DFT results

* aqueous reaction of water with the SiO2 model cluster Si(OH)2F-OSiH3 that breaks the Si–O bond, 1 extra explicit H2O, pure water, associative mechanism: ωB97M-V/SMD//B3LYP-D4 (remark: this method missed its lab check; a structure keeps a stray imaginary mode) relative electronic energy of the second intermediate (adduct, separated reactants set to zero) -1.8 kJ mol⁻¹